Computed values

Within r²SCAN+rVV10, an antiparallel bilayer of GaSe-type AlTe with its upper layer shifted 1/6 of the cell's long diagonal from AbbA AccA stacking (sites lettered from the bottom, anions in capitals, AbbA BaaB is at 1/3) (remark: not checked against measurements) is found to have an E_rel vs. AbbA BaaB stacking of 46.85 meV per unit cell and a distance from the top atomic plane of the lower layer to the bottom atomic plane of the upper layer of 4.040 Å.